Task: estimate the ωB97M-V//ωB97X-D3(BJ) result for dissociative ionization of gaseous Ga(OH2) by electron impact yielding Ga⁺ + H2O + 2 e⁻ (remark: not checked against measurements).
Answer: thermodynamic threshold (T = 0 K) 6.09 eV

Task: estimate the PBE0-D3(BJ)//ωB97X-D3(BJ) result for the gas-phase dissociative ionization e⁻ + WCl5(NHMe) → WCl4(NHMe) + Cl⁺ + 2 e⁻ (remark: not checked against measurements).
Answer: thermodynamic threshold (T = 0 K) 15.04 eV